{"compound": "HgCu₂K₂Br₆", "space_group": "C2/m, no. 12", "method": "r2SCAN+rVV10", "distance between the nearest copper and bromine atoms [angstrom]": 2.33, "distance between the nearest mercury and bromine atoms [angstrom]": 2.78, "distance between the nearest potassium and bromine atoms [angstrom]": 3.23}
{"compound": "TlPuO2(CO3)", "space_group": "P63/mmc", "method": "r2SCAN+U", "distance between the nearest carbon and oxygen atoms [angstrom]": 1.28, "distance between the nearest plutonium and oxygen atoms [angstrom]": 1.80, "distance between the nearest thallium and oxygen atoms [angstrom]": 3.07}
{"compound": "C₁₆H₁₅N₃O", "space_group": "P2₁, no. 4", "method": "r2SCAN+rVV10", "distance between the nearest carbon and hydrogen atoms [angstrom]": 1.08, "distance between the nearest carbon and oxygen atoms [angstrom]": 1.22, "closest N–N contact distance [angstrom]": 1.30, "distance between the nearest carbon and nitrogen atoms [angstrom]": 1.36, "closest C–C contact distance [angstrom]": 1.38}
{"compound": "ZnSc₃N", "space_group": "Cmmm, no. 65", "method": "r²SCAN", "distance between the nearest scandium and nitrogen atoms [angstrom]": 2.16, "distance between the nearest scandium and zinc atoms [angstrom]": 3.01}
{"compound": "Pd5SnP", "space_group": "P4/mmm", "method": "r²SCAN", "distance between the nearest palladium and phosphorus atoms [angstrom]": 2.43, "distance between the nearest palladium and tin atoms [angstrom]": 2.80}
{"compound": "SnRbGeCl₅", "space_group": "C2/c, no. 15", "method": "r2SCAN+rVV10", "distance between the nearest germanium and chlorine atoms [angstrom]": 2.39, "distance between the nearest tin and chlorine atoms [angstrom]": 2.77, "distance between the nearest rubidium and chlorine atoms [angstrom]": 3.24}
{"compound": "In₃Pd₂Y", "space_group": "Immm, no. 71", "method": "r²SCAN", "distance between the nearest palladium and indium atoms [angstrom]": 2.67, "distance between the nearest yttrium and palladium atoms [angstrom]": 3.03}
{"compound": "Np₂LiNa₃Te₆", "space_group": "C2/m, no. 12", "method": "r2SCAN+rVV10", "distance between the nearest neptunium and tellurium atoms [angstrom]": 3.05, "distance between the nearest lithium and tellurium atoms [angstrom]": 3.11, "distance between the nearest sodium and tellurium atoms [angstrom]": 3.17}
{"compound": "Ag2InAl2", "space_group": "P4/mbm", "method": "r²SCAN", "distance between the nearest silver and aluminum atoms [angstrom]": 2.76, "closest In–In contact distance [angstrom]": 2.80}
{"compound": "Cs3Nb2S11", "space_group": "P21/c", "method": "r2SCAN+rVV10", "closest S–S contact distance [angstrom]": 2.08, "distance between the nearest niobium and sulfur atoms [angstrom]": 2.22, "distance between the nearest cesium and sulfur atoms [angstrom]": 3.40}
{"compound": "Sc2CuGa2", "space_group": "P4/mbm", "method": "r²SCAN", "distance between the nearest copper and gallium atoms [angstrom]": 2.51, "distance between the nearest scandium and gallium atoms [angstrom]": 2.76}
{"compound": "In₂GeTe₄", "space_group": "I4̄2m, no. 121", "method": "r2SCAN+rVV10", "distance between the nearest indium and tellurium atoms [angstrom]": 2.82, "distance between the nearest germanium and tellurium atoms [angstrom]": 2.91}
{"compound": "CrYOTe₂", "space_group": "C2/m, no. 12", "method": "r²SCAN", "distance between the nearest chromium and oxygen atoms [angstrom]": 2.07, "distance between the nearest yttrium and oxygen atoms [angstrom]": 2.26, "distance between the nearest chromium and tellurium atoms [angstrom]": 2.68}
{"compound": "HgEu₃O", "space_group": "Pm3̄m, no. 221", "method": "r2SCAN+rVV10", "distance between the nearest europium and oxygen atoms [angstrom]": 2.48, "distance between the nearest europium and mercury atoms [angstrom]": 3.51}
{"compound": "C12H12O2", "space_group": "P21/c", "method": "r2SCAN+rVV10", "distance between the nearest carbon and hydrogen atoms [angstrom]": 1.08, "distance between the nearest carbon and oxygen atoms [angstrom]": 1.35, "closest C–C contact distance [angstrom]": 1.37}
{"compound": "Pu₂CuRbSe₄", "space_group": "Cmcm, no. 63", "method": "r2SCAN+rVV10", "distance between the nearest copper and selenium atoms [angstrom]": 2.44, "distance between the nearest plutonium and selenium atoms [angstrom]": 2.87, "distance between the nearest rubidium and selenium atoms [angstrom]": 3.33}
{"compound": "Cu₂AsO₄Cl", "space_group": "P2₁/m, no. 11", "method": "r2SCAN+U", "distance between the nearest arsenic and oxygen atoms [angstrom]": 1.65, "distance between the nearest copper and oxygen atoms [angstrom]": 1.88, "distance between the nearest copper and chlorine atoms [angstrom]": 2.40}
{"compound": "ZrWAl", "space_group": "Imma", "method": "r²SCAN", "closest W–W contact distance [angstrom]": 2.65, "closest Al–Al contact distance [angstrom]": 2.67, "distance between the nearest zirconium and aluminum atoms [angstrom]": 3.10}
{"compound": "Ti2SbSe2", "space_group": "R-3m", "method": "r2SCAN+rVV10", "distance between the nearest titanium and selenium atoms [angstrom]": 2.52, "distance between the nearest titanium and antimony atoms [angstrom]": 2.85}
{"compound": "LaSr₈", "space_group": "I4/mmm, no. 139", "method": "r²SCAN", "closest Sr–Sr contact distance [angstrom]": 4.05, "distance between the nearest strontium and lanthanum atoms [angstrom]": 4.11}
{"compound": "Pt₃LaCa₂", "space_group": "Cmmm, no. 65", "method": "r²SCAN", "distance between the nearest calcium and platinum atoms [angstrom]": 3.03, "distance between the nearest lanthanum and platinum atoms [angstrom]": 3.03}
{"compound": "Ni₂AgK₃Cl₉", "space_group": "P3̄m1, no. 164", "method": "r2SCAN+U", "distance between the nearest nickel and chlorine atoms [angstrom]": 2.37, "distance between the nearest silver and chlorine atoms [angstrom]": 2.56, "distance between the nearest potassium and chlorine atoms [angstrom]": 3.45}
{"compound": "Zr₃Cd₃AgF₂₀", "space_group": "P6₃/m, no. 176", "method": "r²SCAN", "distance between the nearest zirconium and fluorine atoms [angstrom]": 2.00, "distance between the nearest silver and fluorine atoms [angstrom]": 2.10, "distance between the nearest cadmium and fluorine atoms [angstrom]": 2.20}
{"compound": "HgCu₂CaRa₂O₆", "space_group": "P4/mmm, no. 123", "method": "r²SCAN", "distance between the nearest copper and oxygen atoms [angstrom]": 1.95, "distance between the nearest mercury and oxygen atoms [angstrom]": 1.97, "distance between the nearest calcium and oxygen atoms [angstrom]": 2.49, "distance between the nearest radium and oxygen atoms [angstrom]": 2.80}